{"compound": "C", "space_group": "Fd-3m", "system": "ordered alloy with N on 1 of 16 C sites, neutral C15N cell of symmetry R3m, in shear on (111) along [11-2], other stresses relaxed", "method": "DFT-r2SCAN", "remark": "the cell distorts with no load, and only one orientation of that was followed", "strain normal to the plane (at 1.4% shear strain) [%]": 0.0, "strain normal to the plane (at 3.5% shear strain) [%]": -0.1, "strain normal to the plane (at 5.2% shear strain) [%]": -0.1, "strain normal to the plane (at 6.1% shear strain) [%]": 0.0, "strain normal to the plane (at 7% shear strain) [%]": 0.0, "strain normal to the plane (at 8.8% shear strain) [%]": 0.1}
{"compound": "elemental silicon", "space_group": "Fd-3m, #227", "system": "ordered alloy formed by replacing 1 out of every 16 Si atoms with Al, charge-neutral Si15Al cell with F-43m symmetry, sheared on the (111) plane in the [11-2] direction, remaining stresses relaxed to zero", "method": "DFT-r2SCAN", "strain normal to the plane (at 1.4% shear strain) [%]": 0.0, "strain normal to the plane (at 3.5% shear strain) [%]": -0.1, "strain normal to the plane (at 7% shear strain) [%]": -0.2, "strain normal to the plane (at 10.5% shear strain) [%]": -0.3, "strain normal to the plane (at 14% shear strain) [%]": -0.3, "strain normal to the plane (at 17.5% shear strain) [%]": -0.3}